DFT results

| crystal | symmetry | system | functional | remark | result |
|---|---|---|---|---|---|
| Sc2TaC2 | C2/c, no. 15 | biaxially strained by -3% in the (001) plane | WC | - | average DOS within approximately ±0.2 eV of the Fermi level 0.399 states/eV per atom |
| Sc5PdGe4 | P4/mmm, no. 123 | - | vdW-DF2 | - | formation energy per atom -0.55 eV atom⁻¹ |
| HfInSe2 | R-3m, no. 166 | - | LDA | - | average DOS within approximately ±0.2 eV of the Fermi level 0.468 states/eV per atom; mean Fermi velocity ⟨vF⟩ 5.771 10⁵ m/s |
| Pb2FeMoO6 | P4/mmm, no. 123 | - | r²SCAN | doubtful | V/N 12.6 Å³ per atom |
| IrRhSn4 | P4/mmm, no. 123 | - | r²SCAN | - | average DOS within approximately ±0.2 eV of the Fermi level 0.372 states/eV per atom |
| Nb3Co4Ge4 | Immm, no. 71 | - | PBEsol | - | bulk modulus 212 GPa |
| C2H8N2 | P21/c | - | LDA | doubtful | reciprocal of the direction-averaged inverse hole effective mass 1.520 m0 |
| Rb2PbGe2Te4 | C2/m | - | r²SCAN | - | mass density 5.361 g/cc; mean nearest-neighbour distance 3.003 Å; lattice parameter a 18.21 Å; b-axis lattice constant 4.283 Å; cell length c 9.276 Å; cell angle beta (conventional cell) 117.7 degrees |
| Hf2TaS5Te | P3m1 | - | HSE06+D3(BJ) | - | average DOS within approximately ±0.2 eV of the Fermi level 0.288 states/eV per atom |
| MnPt2Sb | I4/mmm | - | HSE06 | - | calculated band gap 0.00 eV |
| Ti8ZnC4 | I4/m, no. 87 | - | r²SCAN | - | mass density 4.732 g/cc; mean nearest-neighbour distance 2.162 Å; lattice parameter a 10.57 Å; cell length c 3.115 Å; ⟨d⟩ from the Zn site to its 10 NNs 2.990 Å |
| AuZn5 | F-43m | - | r²SCAN | - | formation energy per atom 0.00 eV atom⁻¹ |
| Li2MgSnSe4 | I-4, no. 82 | - | MACE-MPA-0 (machine-learned potential) | without LO-TO splitting | top zone-centre optical mode 327 cm-1 |
| Mg4MnSTe4 | I-4, no. 82 | - | B3PW91 | - | calculated band gap 3.22 eV |
| CuSbSe | Pmn2_1, no. 31 | - | r2SCAN+D3(BJ) | - | average DOS within approximately ±0.2 eV of the Fermi level 0.330 states/eV per atom |
| VTe | Cmcm, no. 63 | - | r²SCAN | - | maximum spin magnetic moment on a single atom 2.287 μB |
| GeHfO3 | P4mm, no. 99 | - | LDA | - | V/N 13.2 Å³ per atom |
| AuCuAgSn | Ama2 | on the lattice of AuCuNiSn | PBEsol | - | calculated band gap 0.00 eV |
| IAtCl2 | P-1, no. 2 | - | r2SCAN+D3(BJ) | - | calculated lowest direct band-gap energy E_dir 0.720 eV |
| KLiMnCl6 | P312, no. 149 | - | PBEsol | without LO-TO splitting | top zone-centre optical mode 366 cm-1 |
| In2Al3N3P2 | R3m, no. 160 | - | r²SCAN | - | V/N 16.0 Å³ per atom |
| Co9InSn2 | P-3m1, no. 164 | - | r²SCAN | doubtful: it includes the strain energy of another functional's geometry | formation energy per atom 0.14 eV atom⁻¹ |
| HgZnTe2 | P3m1, no. 156 | - | LDA | - | V/N 29.9 Å³ per atom |
| RbFeO6I | P312 | - | BLYP | - | total magnetic moment per atom 0.22 μB/atom |